1. CoIr2PdSi4 (#6): r2SCAN meta-GGA volume 13.7 Å³ per atom